[PBEsol] monoclinic lanthanum scandate [P21/m, No. 11], neutral scandium on the lanthanum site, 30-atom cell, μ_i = μ_i(pure element): defect formation energy = 1.02 eV
[PBEsol] tetragonal Sr2RuCuO6 [I4/m, No. 87]: a-axis lattice constant = 5.245 Å, unit cell dimension c = 8.644 Å, mass per unit volume = 6.086 g/cc, average nearest-neighbor distance ⟨d_NN⟩ = 2.047 Å, shortest interatomic contact = 1.904 Å
[r²SCAN] orthorhombic Nb8RuAl3C4 [Imm2, No. 44], tantalum-on-niobium substitution (site 3 of 4), 12.5% Ta doping: a-axis lattice constant = 3.115 Å, cell length b = 27.60 Å, unit cell dimension c = 5.357 Å, average bond length at the dopant site (3 nearest neighbors) = 2.180 Å, change in cell volume per atom = -0.243 %
[PBEsol] scheelite-type CaMoO4 [I41/a], Er substituting for Mo, 1 in 8: total magnetic moment per cell = 6 μ_B, maximum atom-resolved spin moment = 3.134 μ_B
[PBEsol+DMFT] (001) orthorhombic NiSbO2 surface [C2221, No. 20], d_slab = 9.8 Å: long-time d-shell moment in the paramagnet (maximum over sites) = 0.985 μ_B, largest instantaneous d-electron local moment = 1.134 μ_B
[vdW-DF3-opt2] orthorhombic Zr3Ti3Au2 [Pmm2, No. 25]: DOS within ~0.4 eV of E_F = 1.130 states/eV per atom
[PBEsol] wolframite-type nickel molybdate [P2/c, No. 13], copper-on-nickel substitution, substitution level 1/4 (remark: not the ground state): calculated energy gap between occupied and unoccupied states = 0.000 eV
[r2SCAN+rVV10] (100) tetragonal YHfNi surface [P4/nmm, No. 129], d_slab = 13.3 Å (remark: doubtful: it includes the strain energy of another functional's geometry): surface energy σ = 1.85 J/m²
[r2SCAN+D3(BJ)-ATM] Mg2RhIn3 [Pmma], neutral O interstitial, 24-atom cell: DOS within ~0.4 eV of E_F = 0.346 states/eV per atom
[vdW-DF-cx] triclinic WVS2Se2 [P1, No. 1], neutral selenium vacancy defect (site 2 of 4), supercell of 24 atoms: DOS within ~0.4 eV of E_F = 0.476 states/eV per atom
[Stillinger-Weber (force field)] tetragonal CdHg2Zn2Se5 [I-4m2, No. 119] (remark: without LO-TO splitting): highest-frequency Γ mode without LO–TO splitting = 318 cm^-1
[optB86b-vdW] body-centered cubic gold: DOS within ~0.4 eV of E_F = 0.284 states/eV per atom
[HSE06] (11-20) trigonal Zr3NbGa2C2 surface [P3m1, No. 156], d_slab = 8.1 Å (remark: doubtful: it includes the strain energy of another functional's geometry): surface energy σ = 2.25 J/m²
[HSE12s] triclinic AlGe13C2 [P1, No. 1], distant dopant pair (remark: doubtful: it includes the strain energy of another functional's geometry): energy change ΔE on forming the pair from isolated defects = 0.042 eV
[r2SCAN+rVV10] tetragonal Sr2MnO3Cl [P4/nmm, No. 129]: DOS within ~0.4 eV of E_F = 0.163 states/eV per atom, spin polarisation in the vicinity of the Fermi level = 100 %, maximum atom-resolved spin moment = 3.425 μ_B
[r2SCAN+SOC] monoclinic PdCo3SiGe3 [Cm, No. 8], copper-on-palladium substitution, substitution level 1/4: DOS within ~0.4 eV of E_F = 0.502 states/eV per atom